DFT results

Hf$_5$C$_2$N$_3$ in R$\bar{3}$m, rhombohedral / vdW-DF-C09 / enthalpy of formation: -1.82 eV/atom
AgGaV$_2$O$_6$ in P4/mmm, tetragonal / GGA-PBEsol / enthalpy of formation: -1.66 eV/atom
RbNaVO$_3$ in Cmcm, orthorhombic / PBE+U / enthalpy of formation: -2.29 eV/atom
HfZrO$_4$ in Pmmn, orthorhombic / GGA-PBE (remark: doubtful: it includes the strain energy of another functional's geometry) / enthalpy of formation: -3.48 eV/atom
SnSi$_5$C$_6$ in Cm, monoclinic / PET-OMAD-S (machine-learned potential) / enthalpy of formation: -0.02 eV/atom
GdPtBi in P4$_2$/mmc, tetragonal / SevenNet-0 (machine-learned potential) / enthalpy of formation: -0.83 eV/atom
Cd3SSeTe in P3m1 / GGA-PBEsol / enthalpy of formation: -0.39 eV/atom
In$_4$ISe$_2$S in Cm, monoclinic / PET-MAD-S 1.6 (machine-learned potential) / enthalpy of formation: -0.45 eV/atom
C1b MnPtSb / AM05 / enthalpy of formation: -0.28 eV/atom
Ir2NiSi6 in Immm / LDA (remark: doubtful: it includes the strain energy of another functional's geometry) / enthalpy of formation: -0.53 eV/atom
MoSeTe in P$\bar{6}$m2, hexagonal / rev-vdW-DF2 / enthalpy of formation: -0.44 eV/atom
Ag2MnN2 in P-3m1 / r²SCAN / enthalpy of formation: 0.20 eV/atom
MnFeCo$_2$Ni$_4$ in Pmm2, orthorhombic / MACE-MPA-0 (machine-learned potential) / enthalpy of formation: -0.06 eV/atom
Sr$_2$TiNbO$_6$ in P4/mmm, tetragonal / LDA (remark: doubtful: it includes the strain energy of another functional's geometry) / enthalpy of formation: -3.42 eV/atom
Sn3Ge4Te7 in C2/m / GGA-PBE / enthalpy of formation: -0.16 eV/atom
PtCu$_5$Al$_2$ in R$\bar{3}$m, rhombohedral / r²SCAN / enthalpy of formation: -0.30 eV/atom
beta-Sn$_3$N$_4$ / LDA / enthalpy of formation: -0.01 eV/atom
Zn2PBr in R3m / PET-MAD-S 1.6+D3(BJ) (machine-learned potential) / enthalpy of formation: -0.55 eV/atom
Tm2CoGe2 in C2/m / GGA-PBE / enthalpy of formation: -0.75 eV/atom
MgCd5O6 in P31m / GGA-PBEsol / enthalpy of formation: -1.28 eV/atom
CdZnH$_2$F$_2$ in Cmmm, orthorhombic / vdW-DF-C09 (remark: doubtful: it includes the strain energy of another functional's geometry) / enthalpy of formation: -1.02 eV/atom
Ru$_2$P in Fm$\bar{3}$m, cubic / optB86b-vdW / enthalpy of formation: -0.25 eV/atom
ScCo3C in Pm-3m / MACE-MPA-0 (machine-learned potential) / enthalpy of formation: -0.28 eV/atom
YPbPSe in P4/mmm, tetragonal / GGA-PBE / enthalpy of formation: -0.99 eV/atom